{"formula": "tetragonal H2 Sr2 Te1", "sg": "I4/mmm", "case": "selenium-for-tellurium substitution (Se_Te), site fraction 1/9", "xc": "hybrid DFT (HSE06)", "theoretical maximum gap around the Fermi energy [eV]": 2.416, "theoretical electronic gap between occupied and empty levels [eV]": 2.416}
{"formula": "orthorhombic Hf1 O8 Si2 Ti1", "sg": "C222", "case": "neutral hafnium vacancy (V_Hf), cell size N_atoms = 48", "xc": "DSH", "remark": "doubtful", "theoretical maximum gap around the Fermi energy [eV]": 3.318}
{"formula": "cadmium germanium phosphide chalcopyrite", "xc": "HSE12", "theoretical maximum gap around the Fermi energy [eV]": 1.986, "theoretical electronic gap between occupied and empty levels [eV]": 1.986, "expt.": "band gap = 1.8 eV (0 K)"}
{"formula": "monoclinic Al5 As6 In2 Sb1", "sg": "Cm", "xc": "hybrid DFT (HSE06)", "theoretical maximum gap around the Fermi energy [eV]": 1.692, "theoretical electronic gap between occupied and empty levels [eV]": 1.692}
{"formula": "ZrMo2O8", "sg": "P-3m1", "xc": "GW (G0W0@r²SCAN)", "theoretical maximum gap around the Fermi energy [eV]": 5.140, "theoretical electronic gap between occupied and empty levels [eV]": 5.140}
{"formula": "GeS2", "sg": "P42/nmc", "case": "Se substituting for Ge, 1 in 8", "xc": "r²SCAN+D3(BJ)", "theoretical maximum gap around the Fermi energy [eV]": 1.261, "theoretical electronic gap between occupied and empty levels [eV]": 1.261, "expt.": "undoped GeS2 (amorphous): optical gap = 3.15 eV"}
{"formula": "monoclinic Ag5 Ba2 La1 S6", "sg": "C2/m", "xc": "hybrid DFT (HSE06)", "theoretical maximum gap around the Fermi energy [eV]": 2.265, "theoretical electronic gap between occupied and empty levels [eV]": 2.265}
{"formula": "CdGa4Sb4Se", "sg": "Cm", "case": "Sn substituting for Sb (site 2 of 4), 1 in 12", "xc": "hybrid DFT (HSE06)", "theoretical maximum gap around the Fermi energy [eV]": 0.361, "theoretical electronic gap between occupied and empty levels [eV]": 0.000}
{"formula": "triclinic Cd1 Hg1 Se3 Zn1", "sg": "P1", "case": "gallium-for-mercury substitution (Ga_Hg) (site 2 of 2), site fraction 1/4", "xc": "hybrid DFT (HSE06)", "theoretical maximum gap around the Fermi energy [eV]": 0.818, "theoretical electronic gap between occupied and empty levels [eV]": 0.000}
{"formula": "CoSb2-type iridium pernitride", "case": "boron-for-nitrogen substitution (B_N) (site 1 of 2), site fraction 1/24", "xc": "hybrid DFT (HSE06)", "remark": "doubtful: the cell isn't fully relaxed", "theoretical maximum gap around the Fermi energy [eV]": 0.830, "theoretical electronic gap between occupied and empty levels [eV]": 0.830}
{"formula": "CuTiO3", "sg": "P-1", "case": "neutral Ti vacancy, 30-atom cell", "xc": "r²SCAN+rVV10", "remark": "doubtful: the result may have an error that comes from the set-up or the analysis", "theoretical maximum gap around the Fermi energy [eV]": 0.215}
{"formula": "tetragonal C1 Si9", "sg": "I-4", "case": "neutral interstitial hydrogen atom (H_i), cell size N_atoms = 30", "xc": "DFT (LDA)", "theoretical maximum gap around the Fermi energy [eV]": 0.671, "theoretical electronic gap between occupied and empty levels [eV]": 0.000}